compound; symmetry; case; method; remark; result
cubic intermetallic LaAuCu4; No. 216; Ag_Au center, 1 out of 4; LDA; -; electronic density of states near the Fermi level (within about 0.4 eV) 0.467 states/eV per atom
tetragonal intermetallic MoRh2Al; No. 123; O_i (q = 0) center, cell size N_atoms = 32; TM; -; electronic density of states near the Fermi level (within about 0.4 eV) 0.462 states/eV per atom
tetragonal nickel silicide (Ni3Si); No. 139; V_Ni (q = 0) center (site 1 of 3), cell size N_atoms = 32; HSE06; -; electronic density of states near the Fermi level (within about 0.4 eV) 0.524 states/eV per atom
Y2ScAs2; P4/mbm; -; PBEsol; -; electronic density of states near the Fermi level (within about 0.4 eV) 0.744 states/eV per atom
hexagonal intermetallic Hf2Pt3Ni3; No. 194; V_Pt (q = 0) center, cell size N_atoms = 48; r2SCAN; -; electronic density of states near the Fermi level (within about 0.4 eV) 0.220 states/eV per atom
trigonal V2W3C2N3; No. 156; B_N center (next to 6 W), 1 out of 12; HSE12s; -; electronic density of states near the Fermi level (within about 0.4 eV) 0.107 states/eV per atom
tetragonal strontium palladium copper silicide (Sr2Pd4CuSi3); No. 115; -; HISS; -; electronic density of states near the Fermi level (within about 0.4 eV) 0.405 states/eV per atom
MnPt3Al2; P4/mmm; Ga substituting for Pt (next to 8 Al and 4 Pt), 1 in 12; mBEEF; -; "electronic density of states near the Fermi level (within about 0.4 eV) 0.301 states/eV per atom; net magnetic moment of the simulation cell (spin only) 0.000 μB; largest local magnetic moment (spin contribution) 4.154 μB"
tetragonal intermetallic TiCuSn4; No. 124; -; PBEsol; -; "electronic density of states near the Fermi level (within about 0.4 eV) 0.625 states/eV per atom; VRH shear modulus G 31.07 GPa; polycrystalline Young's modulus (Hill) 83.01 GPa; stiffness matrix element C11 137.9 GPa; stiffness matrix element C12 60.30 GPa; stiffness matrix element C13 55.77 GPa"
cubic Laves phase NbCr2; -; Pt_Nb center, 1 out of 8; rev-vdW-DF2; -; electronic density of states near the Fermi level (within about 0.4 eV) 1.108 states/eV per atom
trigonal intermetallic Pd2In3; No. 164; Ag_Pd center, 1 out of 12; SG4; -; electronic density of states near the Fermi level (within about 0.4 eV) 0.277 states/eV per atom
orthorhombic intermetallic MnCoAl12; No. 38; V_Al (q = 0) center (next to 9 Al and 2 Mn), cell size N_atoms = 28; r2SCAN; -; electronic density of states near the Fermi level (within about 0.4 eV) 0.345 states/eV per atom
tetragonal intermetallic LaPdGa5; No. 123; V_Pd (q = 0) center, cell size N_atoms = 28; HSE06; -; electronic density of states near the Fermi level (within about 0.4 eV) 0.364 states/eV per atom
orthorhombic La5Si2Sb; No. 69; V_La (q = 0) center (site 1 of 3), cell size N_atoms = 32; HISS; doubtful: the cells may differ in a second way, such as a distortion that only some of them made, so their differences needn't come from the stated change; electronic density of states near the Fermi level (within about 0.4 eV) 0.903 states/eV per atom
cubic iron cobalt germanide (Fe12CoGe3); No. 221; Co_Ge (q = 0) center, cell size N_atoms = 32; r2SCAN; -; "electronic density of states near the Fermi level (within about 0.4 eV) 0.629 states/eV per atom; spin polarization P close to the Fermi level -43.72 %; net magnetic moment of the simulation cell (spin only) 64.89 μB; largest local magnetic moment (spin contribution) 2.803 μB"
hexagonal lanthanum nickel germanide (LaNi6Ge4); No. 187; As_Ge center (9-fold site), 1 out of 12; optB88-vdW; -; electronic density of states near the Fermi level (within about 0.4 eV) 0.599 states/eV per atom
orthorhombic intermetallic Sr2In3; No. 43; V_In (q = 0) center (10-fold site), cell size N_atoms = 30; TM; -; electronic density of states near the Fermi level (within about 0.4 eV) 0.583 states/eV per atom
tetragonal ruthenium iridium oxide (RuIrO4); No. 109; -; HISS; -; "electronic density of states near the Fermi level (within about 0.4 eV) 0.289 states/eV per atom; formation energy referenced to the P42/mnm phases of RuO2 and IrO2 -1.927 meV per atom"
rhombohedral intermetallic VCo2Pt; No. 166; Vac_Pt (q = 0) center, cell size N_atoms = 36; vdW-DF2; doubtful; "electronic density of states near the Fermi level (within about 0.4 eV) 0.856 states/eV per atom; spin polarization P close to the Fermi level -19.43 %; net magnetic moment of the simulation cell (spin only) 7.569 μB; largest local magnetic moment (spin contribution) 0.659 μB"
Pd2AuZn3; P4/mmm; neutral Au-on-Pd antisite, 24-atom cell; HSE06; -; electronic density of states near the Fermi level (within about 0.4 eV) 0.259 states/eV per atom
triclinic hafnium tantalum molybdenum carbide (Hf2Ta3Mo3C8); No. 1; V_Ta (q = 0) center (site 3 of 3), cell size N_atoms = 32; HSE06; doubtful: the cells may differ in a second way, such as a distortion that only some of them made, so their differences needn't come from the stated change; electronic density of states near the Fermi level (within about 0.4 eV) 0.185 states/eV per atom
monoclinic intermetallic AgAl; No. 12; -; vdW-DF3-opt1; -; electronic density of states near the Fermi level (within about 0.4 eV) 0.264 states/eV per atom
hexagonal intermetallic TaCo6Al; No. 187; Ta_Co (q = 0) center (site 2 of 2), cell size N_atoms = 24; r2SCAN+rVV10; -; "electronic density of states near the Fermi level (within about 0.4 eV) 0.756 states/eV per atom; spin polarization P close to the Fermi level -43.74 %; net magnetic moment of the simulation cell (spin only) 16.8 μB; largest local magnetic moment (spin contribution) 1.545 μB"
cubic intermetallic HfWCr4; No. 216; -; HSE06; -; electronic density of states near the Fermi level (within about 0.4 eV) 0.580 states/eV per atom